IrO2 (P42/mnm), Na migration by the vacancy mechanism, on Ir's site, paired with a vacancy of Ir, rich limits set by the pure elements or spontaneous vacancies, ignoring other compounds by PBEsol on r2SCAN geometries (remark: the same calculation in r2SCAN missed its lab check; a structure wasn't relaxed in its final electronic state; a saddle isn't fully relaxed; diffusion in real samples may be far faster) -> activation energy for diffusion including vacancy formation in the iridium-rich limit 6.89 eV, activation energy for diffusion including vacancy formation in the oxygen-rich limit 4.24 eV
RuSi (Pm-3m), Cu migration by the vacancy mechanism, on Si's site, paired with a vacancy of Si, rich limits set by the pure elements or spontaneous vacancies, ignoring other compounds by RPBE on r2SCAN geometries (remark: the same calculation in r2SCAN missed its lab check; may not be converged with the cell's size; diffusion in real samples may be far faster) -> activation energy for diffusion including vacancy formation in the ruthenium-rich limit 2.21 eV, activation energy for diffusion including vacancy formation in the silicon-rich limit 2.68 eV
Ta2AlC (P63/mmc, No. 194), zirconium diffusing by the vacancy mechanism, Zr substituting for Al together with an Al vacancy as the initial state, whose lowest-energy solute-vacancy complex places Zr on an Ta site by PBEsol on r2SCAN geometries (remark: the same calculation in r2SCAN missed its lab check; diffusion in real samples may be far faster) -> Q with thermal equilibrium vacancies (relative to bulk Al) 4.05 eV
RuTi (Pm-3m, No. 221), nickel diffusing by the vacancy mechanism, Ru-substitutional, in a pair with V_Ru, rich limits at Δμi = 0 or zero vacancy formation energy, whichever is reached first, without other compounds by RPBE on r2SCAN geometries (remark: the same calculation in r2SCAN missed its lab check; an upper bound; diffusion in real samples may be far faster) -> activation energy for diffusion including vacancy formation in the ruthenium-rich limit 6.16 eV, activation energy for diffusion including vacancy formation in the titanium-rich limit 4.68 eV
NbAl3 (I4/mmm, No. 139), antimony diffusing by the vacancy mechanism, Al-substitutional, in a pair with V_Al, rich limits at Δμi = 0 or zero vacancy formation energy, whichever is reached first, without other compounds by optB86b-vdW on r2SCAN geometries (remark: the same calculation in r2SCAN missed its lab check; diffusion in real samples may be far faster) -> activation energy for diffusion including vacancy formation in the niobium-rich limit 1.89 eV, activation energy for diffusion including vacancy formation in the aluminum-rich limit 2.45 eV
V2N (P-31m), Mg migration by the vacancy mechanism, on V's site, paired with a vacancy of V, rich limits set by the pure elements or spontaneous vacancies, ignoring other compounds by RPBE on r2SCAN geometries (remark: the same calculation in r2SCAN missed its lab check; diffusion in real samples may be far faster) -> activation energy for diffusion including vacancy formation in the vanadium-rich limit 4.86 eV, activation energy for diffusion including vacancy formation in the nitrogen-rich limit 3.59 eV
OsAl (Pm-3m, No. 221), lanthanum diffusing by the vacancy mechanism, La on an Os site next to an Os vacancy, the lowest-energy complex having La shifted to Al's site, μ limits set by elemental references or spontaneous vacancies, other phases excluded by r2SCAN (remark: this method missed its lab check; an upper bound; diffusion in real samples may be far faster) -> activation energy for diffusion including vacancy formation in the osmium-rich limit 3.92 eV, activation energy for diffusion including vacancy formation in the aluminum-rich limit 3.04 eV
TaN (P-62m, No. 189), scandium diffusing by the vacancy mechanism, Ta-substitutional, in a pair with V_Ta, rich limits at Δμi = 0 or zero vacancy formation energy, whichever is reached first, without other compounds by RPBE on r2SCAN geometries (remark: the same calculation in r2SCAN missed its lab check; may not be converged with the cell's size; diffusion in real samples may be far faster) -> activation energy for diffusion including vacancy formation in the tantalum-rich limit 6.14 eV, activation energy for diffusion including vacancy formation in the nitrogen-rich limit 4.18 eV
Ni2Si (Pnma, No. 62), cadmium diffusing by the vacancy mechanism, substitutional on the Ni site, paired with a Ni vacancy, b < a < c setting, chemical potentials limited by the elemental phases or spontaneous vacancy formation, competing compounds neglected by PBEsol on r2SCAN geometries (remark: the same calculation in r2SCAN missed its lab check; diffusion in real samples may be far faster) -> activation energy for diffusion including vacancy formation in the nickel-rich limit 2.37 eV, activation energy for diffusion including vacancy formation in the silicon-rich limit 1.43 eV
Ni2Al3 (P-3m1, No. 164), zirconium diffusing by the vacancy mechanism, Al-substitutional, in a pair with V_Al, rich limits at Δμi = 0 or zero vacancy formation energy, whichever is reached first, without other compounds by r2SCAN (remark: this method missed its lab check; an upper bound; diffusion in real samples may be far faster) -> activation energy for diffusion including vacancy formation in the nickel-rich limit 2.75 eV, activation energy for diffusion including vacancy formation in the aluminum-rich limit 3.81 eV
NbN (P-6m2, No. 187), scandium diffusing by the vacancy mechanism, Nb-substitutional, in a pair with V_Nb, rich limits at Δμi = 0 or zero vacancy formation energy, whichever is reached first, without other compounds by PBEsol on r2SCAN geometries (remark: the same calculation in r2SCAN missed its lab check; diffusion in real samples may be far faster) -> activation energy for diffusion including vacancy formation in the niobium-rich limit 6.36 eV, activation energy for diffusion including vacancy formation in the nitrogen-rich limit 3.69 eV
Re (P63/mmc, No. 194), platinum diffusing by the vacancy mechanism, on the Re sublattice, in a pair with one Re vacancy by RPBE on r2SCAN geometries (remark: the same calculation in r2SCAN missed its lab check on differences between solutes) -> activation energy of diffusion with equilibrium vacancies 5.08 eV, activation energy of diffusion at a fixed vacancy concentration 1.95 eV
VN (P-6m2, No. 187), zinc diffusing by the vacancy mechanism, at a V lattice site with a paired V vacancy, rich limits bounded by the pure elements or by spontaneously forming vacancies, no competing compounds included by RPBE on r2SCAN geometries (remark: the same calculation in r2SCAN missed its lab check; a structure wasn't relaxed in its final electronic state; diffusion in real samples may be far faster) -> activation energy for diffusion including vacancy formation in the vanadium-rich limit 6.03 eV, activation energy for diffusion including vacancy formation in the nitrogen-rich limit 4.08 eV
NiSi (Pnma, No. 62), calcium diffusing by the vacancy mechanism, substitutional on the Si site, paired with a Si vacancy, b < a < c setting, chemical potentials limited by the elemental phases or spontaneous vacancy formation, competing compounds neglected by RPBE on r2SCAN geometries (remark: the same calculation in r2SCAN missed its lab check; an upper bound; diffusion in real samples may be far faster) -> activation energy for diffusion including vacancy formation in the nickel-rich limit 1.30 eV, activation energy for diffusion including vacancy formation in the silicon-rich limit 2.22 eV
ZrSi2 (Cmcm, No. 63), bismuth diffusing by the vacancy mechanism, Si-site substitution with a V_Si partner, c < a < b setting, rich conditions bounded by elemental references or zero vacancy formation energy, other phases neglected by r2SCAN (remark: this method missed its lab check; diffusion in real samples may be far faster) -> activation energy for diffusion including vacancy formation in the zirconium-rich limit 0.68 eV, activation energy for diffusion including vacancy formation in the silicon-rich limit 1.47 eV
MoP (P-6m2, No. 187), osmium diffusing by the vacancy mechanism, P-substitutional, in a pair with V_P, rich limits at Δμi = 0 or zero vacancy formation energy, whichever is reached first, without other compounds by PBEsol on r2SCAN geometries (remark: the same calculation in r2SCAN missed its lab check; an upper bound; diffusion in real samples may be far faster) -> activation energy for diffusion including vacancy formation in the molybdenum-rich limit 2.92 eV, activation energy for diffusion including vacancy formation in the phosphorus-rich limit 4.44 eV